Rb2Te3 (Pnma), As on Te's site, site 4c at 0.38 0.25 0.17 by r2SCAN+rVV10 with HSE06 band edges => no. of unpaired e⁻ (charge +1) 0.00, no. of unpaired e⁻ (charge 0) 1, no. of unpaired e⁻ (charge -1) 0.00
ZnS, In migration by the interstitial mechanism, zinc-blende, charge +3 by RPA+ on HSE06's orbitals (remark: In r2SCAN a form with the displaced host atom further from the guest, or the host further rearranged, lies up to 0.3 eV below the lowest compact form; this method missed its lab check) => barrier to long-range migration in 3D 1.60 eV